Task: estimate the r2SCAN result for SiC in P63mc (4H polytype, in uniaxial strain normal to (11-20), lateral lattice held).
Answer: d(Si–C) of the most stretched bond at tensile strain ε = 15% 2.061 angstrom, d(Si–C) of the most stretched bond at tensile strain ε = 18% 2.102 angstrom, d(Si–C) of the most stretched bond at tensile strain ε = 21% 2.145 angstrom, d(Si–C) of the most stretched bond at tensile strain ε = 24% 2.189 angstrom, d(Si–C) of the most stretched bond at tensile strain ε = 27% 2.235 angstrom and d(Si–C) of the most stretched bond at tensile strain ε = 30% 2.280 angstrom

Task: estimate the r2SCAN result for an ordered alloy formed by replacing 1 out of every 16 Si atoms with C in Si in Fd-3m (neutral Si15C cell of symmetry F-43m, in tension along [111], other stresses relaxed).
Answer: d(Si–C) of the most stretched bond at tensile strain ε = 10% 2.595 angstrom